At the HSE06-D3(BJ)//r²SCAN+rVV10 level, the reaction Ga(CH3)2* + H* → GaCH3* + CH4(g) (elimination from an adsorbed fragment; the group's CH3 leaves with the other site's H, and its Ga atom bonds to that site) at the two atoms of one dimer (Si-Ga(CH3)2 and Si-H) on otherwise passivated Si(001)-(2×1):H surface (2.36 nm² cell) (remark: its k-points omit Γ, so the gap may be too wide) shows a calculated gap between the highest occupied and lowest unoccupied levels of the unreacted thin slab (surface states included) of 2.40 eV, a highest occupied level of the slab relative to the vacuum level before the reaction of -5.49 eV, an E_LUMO of the slab vs. vacuum (before the step) of -3.08 eV, a calculated transition-state bandgap of the thin slab with surface states included of 2.23 eV, a calculated band gap of the thin slab after the reaction step (surface states included, any gas-phase product removed) of 2.09 eV and an ε_HOMO of the product slab relative to the vacuum level after removal of any volatile product of -5.24 eV.
At the PBEsol on HSE06 geometries level, a substitutional Y impurity at the Zr site adjacent to H at an interstitial site (Y_Zr–H_i) in zircon-type ZrSiO4 (charge -1, spin 1/2, about C1 symmetry, nucleus: Zr with 8 O at 2.16 to 2.35 Å and 1 H at 2.55 Å, with the most spin) (remark: this charge is never the stable one) shows a site spin magnetisation (Voronoi-cell integration) of 0.512 electrons.
At the TASK level, V_Ga near the interface of pseudomorphic Al0.5Ga0.5N on GaN(0001) (3.6 Å into the GaN from interface 1, the Ga face, (0001), of GaN against Al0.5Ga0.5N, at a site bonded to 4 N) (remark: one site in one model; the same calculation in HSE06 missed its lab check) shows a U_eff (q = -1) of 0.44 eV and a U_eff (q = -2) of 0.43 eV.
At the RPBE level, the Zr–vacancy pair (Zr_Ta–V_Ta) in Ta [Im-3m] (in the lowest form on its migration path) (remark: the same calculation in PBEsol missed its lab check) shows a relaxation volume ΔV_rel of -4.3 Å^3.
At the level of a mean-field microkinetic model on optB88-vdW//rev-vdW-DF2 (worse than guessing on published processes), thermal ALD of Mo5Si3 on Si-terminated Mo5Si3(110) from MoCl5, then Si2H6 (doses: 10 Pa for 2 s then 100 Pa for 10 s, with 5 s purges) (remark: this model missed its lab check; some by-products' volatility is assumed; no growth of Mo5Si3; that may be false, as this functional puts deposition too far uphill) shows a net Mo atom uptake per ALD cycle at 100 °C of 0.00 atoms/nm² and a net Si atom uptake per ALD cycle at 100 °C of 0.00 atoms/nm².
According to r2SCAN meta-GGA, an Al atom (bonded to 6 O at 1.76 to 2.17 Å; bonded to the added O; 3.6 Å into the amorphous Al2O3 from the electrode's outer plane) at interstitial O (1.4 Å outside the electrode's outer plane) in a stack of amorphous Al2O3 between W(110) electrodes with 6.2 more O per nm² (remark: one small model of the interface; the stack has a lower, rebuilt form) has a ground-state atoms-in-molecules (AIM) charge on Al of 2.60 e and a number of screening electrons drawn onto the core-hole atom in states within roughly 1 eV of the Fermi energy of 0.03.
At the r²SCAN+rVV10 level, the reaction SiH2Cl* + H* → SiH2* + HCl(g) (elimination from an adsorbed fragment; the group's Cl leaves with the other site's H) at two bonded surface atoms (Si-SiH2Cl and C-H) on otherwise H-covered 4H-SiC(11-20) (1.07 nm² cell) (remark: the reference surface relaxed to a lower form) shows a Δμz per cell at the TS relative to the surface before reaction (z along the outward normal) of -0.11 e Å, a Hirshfeld charge on the reacting C atom in the transition state of -0.28 e, a Hirshfeld charge on the reacting H atom in the transition state of 0.05 e, a Hirshfeld charge on the reacting Si atom in the transition state of 0.25 e, a Hirshfeld charge on the reacting Cl atom in the transition state of -0.14 e and a change in outward dipole moment per cell from the pre-reaction to the post-reaction surface (any gaseous product removed) of 0.18 e Å.
According to r²SCAN-D4/SMD//B3LYP-D4, Si–N bond cleavage in the silicon nitride cluster model Si(NHSiH3)(NH2)2-NH2 by F⁻ with NH4⁺ in aqueous solution (3 further explicit waters, etchant at 1 mol/L, its parts already together, an alternative to the lowest path found, associative path) (remark: this method missed its lab check; ωB97M-V's Si-N barriers are far below those from measured etch rates) has a Gibbs energy of activation at 25 °C taken as the largest increase from the reactants or any preceding minimum of 38.1 kJ mol⁻¹.
At the HSE06 hybrid DFT level, a C dangling bond (backed by three C, a C on a Si site of the top layer) with added Br near the interface of SiO2 on the polar faces of 4H-SiC (model 4) (1.1 Å into the 4H-SiC from interface 1, the Si face, (0001), of 4H-SiC against SiO2) (remark: one site in one model; its depth differs with its charge) shows a total spin magnetization in charge state 0 of 0.00 μ_B, a closest-neighbor bond length of the Br atom, to C, charge state 0 of 1.955 Å and an intrinsic atomic orbital (IAO) partial charge of Br in charge state 0 of 0.03 e.
According to ωB97X-D3(BJ), gaseous MoF5(NiPr2) (name: (diisopropylamido)pentafluoromolybdenum) has a largest angle subtended at Mo by F and N of 174 degrees.
According to r²SCAN+rVV10 on r²SCAN geometries, an extra Co atom in amorphous Y2Si2O7 (charge 0, mean over cells' lowest sites) (remark: not checked against measurements; a learned potential made the glass; the glass settled further in some cells) has a formation energy in the Co-rich limit (bulk Co reference) of 2.59 eV and a formation energy with μ_Co set to the energy of an isolated Co atom of -2.30 eV.
According to ωB97M-V//ωB97X-D3(BJ), the homogeneous gas reaction in which Rh(CH2CHCH2)(CO)2 oxidatively adds SiH4 to afford RhH(CH2CHCH2)(SiH3)(CO)2 (remark: this method missed its lab check on transition metals' reaction enthalpies) has an enthalpy change from reactants to products at 298 K of -18.3 kJ mol⁻¹, a Gibbs free energy change for the reaction at 100 °C and 1 bar of 34.9 kJ mol⁻¹, a Gibbs free energy change for the reaction at 200 °C and 1 bar of 49.4 kJ mol⁻¹, a Gibbs free energy change for the reaction at 300 °C and 1 bar of 63.6 kJ mol⁻¹ and a Gibbs free energy change for the reaction at 400 °C and 1 bar of 77.7 kJ mol⁻¹.
At the optB86b-vdW on r²SCAN geometries level, a substitutional Rh impurity at the C site (Rh_C) in ZrC [Fm-3m] (rich limits set by the pure elements or spontaneous vacancies, ignoring other compounds) (remark: not checked against measurements) shows a heat of solution of bulk rhodium at the Zr-rich limit of 3.17 eV and a heat of solution of bulk rhodium at the C-rich limit of 4.36 eV.
According to r²SCAN on HSE06 geometries, Cl on O's site next to Ta on Zr's site in monoclinic ZrO2 [P21/c] (charge +1, spin 1/2, on the O site with 3 Zr at a mean 2.09 Å, about C1 symmetry, nucleus: O with 2 Zr at 2.08 to 2.11 Å and 1 Ta at 2.10 Å, 2.1 Å from the atom with the most spin) (remark: in a test radical the isotropic part was over 25% off the all-electron value) has a ¹⁷O A_iso of -1.74 MHz and an anisotropic ¹⁷O hyperfine coupling constant b (A∥ = a + 2b) of -4.21 MHz.
According to DFT-LDA, a bilayer of HfSSe (S-Hf-Se from the bottom) in AbC CbA stacking (sites lettered from the bottom, anions in capitals) (remark: not checked against measurements) has an energy referenced to the AbC AcB stacking order of 48.68 meV per unit cell, a vertical distance between the nearest atomic planes of adjacent layers of 3.447 Å and an electrostatic potential offset between vacuum plateaus (top minus bottom) of -153.0 mV.
According to transition-state theory on HSE06-D3(BJ)//r²SCAN+rVV10, the etch step (*Ge)3GeBr + HCl(g) → (*Ge)2GeBrCl + *GeH (HCl breaking the Ge-Ge back bond) on mono-H-terminated Ge(111), one H per top-layer Ge (1.25 nm² cell) (remark: r2SCAN+rVV10 missed its lab check on barriers) has a log10 of the gas-surface reaction rate per open site in s⁻¹ at 1 Torr and 25 °C, gas phase as the initial state of -29.4, a log10 of the gas-surface reaction rate per open site in s⁻¹ at 1 Torr and 250 °C, gas phase as the initial state of -15.6, a log10 of the gas-surface reaction rate per open site in s⁻¹ at 1 Torr and 600 °C, gas phase as the initial state of -8.0, a log10 of the rate constant (s⁻¹) from the adsorbed state at 25 °C of -24.2, a log10 of the rate constant (s⁻¹) from the adsorbed state at 250 °C of -8.7 and a log10 of the rate constant (s⁻¹) from the adsorbed state at 600 °C of -0.5.
At the RPBE on r²SCAN geometries level, W at an interstitial site (W_i) in HfB2 [P6/mmm] (remark: not checked against measurements; may not be converged with the cell's size; it pushes an atom of B off its site) shows a W defect formation energy (reference: elemental bulk W) of 13.02 eV.
At the r2SCAN meta-GGA level, ZnO [P63mc] (wurtzite structure, under a constant hydrostatic pressure of 8 GPa, in shear on (0001) along [1-100], other stresses relaxed, stress and strain counted from the hydrostatic state) shows a ΔH_strain at 1.4% shear strain of 0.2 meV atom⁻¹, a ΔH_strain at 3.5% shear strain of 1.4 meV atom⁻¹, a ΔH_strain at 7% shear strain of 5.5 meV atom⁻¹, a ΔH_strain at 10.5% shear strain of 12.1 meV atom⁻¹, a ΔH_strain at 14% shear strain of 21.1 meV atom⁻¹ and a ΔH_strain at 17.5% shear strain of 32.3 meV atom⁻¹.
At the ωB97X-D3(BJ) level, the product complex of the gas-phase ligand exchange RhF6 + Ga(CH3)3 → Rh(CH3)F5 + Ga(CH3)2F (quartet) shows a d(Ga–F) for the bond formed by the reaction of 1.76 Å and a Mayer bond order of the Ga–F bond formed in the reaction of 0.97.
According to one-shot HSE06 on r²SCAN+rVV10 orbitals and geometries, a free-standing brookite TiO2 nanosheet with (001) faces and 6 cation layers (indexed on a 9.2 × 5.4 × 5.1 Å cell, with 1 × (O replaced by 2 Cl) on each face per 50 Å² cell) (remark: not checked against measurements; these methods wrongly put other TiO2 phases below rutile) has an excess energy over bulk rutile (P42/mnm) and free HCl and H2O at 0 K of 69.6 meV per cation and a ΔE_bulk of the parent crystal vs. rutile (P42/mnm) of -42.7 meV per cation.
At the r²SCAN on r²SCAN+rVV10 geometries level, a Si atom (in SiH2; bonded to 2 H, and to 3 Cu of the surface) of the adsorbed product of the step SiH3* → SiH2* + H* (earlier: SiH4 dissociates at its bond to H) on bare Cu(111) surface (coverage 1.14 per nm²) (remark: the product may have lower forms) shows an initial-state Bader charge of Si (no core hole) of 1.32 e, a Bader charge on Si in the core-hole state, including the charge of the hole of 0.30 e and an extra electrons in the adsorbate's Bader volumes with the core hole relative to the ground state (overestimate of charge transfer) of 1.36.
According to transition-state theory with Eckart tunneling on PW6B95-D3(BJ)//ωB97X-D3(BJ), Rh(hfac)(CO)2 + NH3 → RhH(hfac)(NH2)(CO)2 (gas phase, oxidative addition) (hfac: hexafluoroacetylacetonate) (remark: the same calculation in ωB97M-V missed its lab check on rates; may be far slower at low pressure) has a decadic logarithm of the reaction rate constant in cm³ per molecule per second at 100 °C in the high-pressure limit of -37.6, a decadic logarithm of the reaction rate constant in cm³ per molecule per second at 200 °C in the high-pressure limit of -32.5, a decadic logarithm of the reaction rate constant in cm³ per molecule per second at 300 °C in the high-pressure limit of -29.1 and a decadic logarithm of the reaction rate constant in cm³ per molecule per second at 400 °C in the high-pressure limit of -26.6.
According to optB88-vdW//rev-vdW-DF2, dissociation of adsorbed AlH2(N(CH3)3) into adsorbed AlH(N(CH3)3) and an adsorbed H atom on the Al/Ru-terminated (110) surface of RuAl (remark: the same calculation in rev-vdW-DF2 missed its lab check) has an activation energy from the adsorbed reactant of 0.04 eV.
According to rev-vdW-DF2, Hf(N(CH3)2)3(NH2)Cp adsorbed on Hf/N-terminated HfN(100) has a longest carbon-carbon bond length in the adsorbate of 1.42 Å.